Experimentally, PdSi (Pnma) has a formation enthalpy of -57.8 kJ/mol, or -0.3 eV/atom. MnP-type palladium monosilicide was studied in r²SCAN (remark: doubtful: it includes the strain energy of another functional's geometry), where its formation energy equals -0.51 eV per atom.
Cs₃KNa₄Se₄ in P4̄3m was studied in RPBE (remark: doubtful: it includes the strain energy of another functional's geometry), where its formation energy equals -0.89 eV per atom.
Within MACE-MPA-0 (machine-learned potential), Hf₄Nb₂CN₅ in P3̄m1 is found to have a formation energy of -1.42 eV per atom.
Within SevenNet-l3i5 (machine-learned potential), Cs2PbSnBr6 in P4/mmm is found to have a formation energy of -1.36 eV per atom.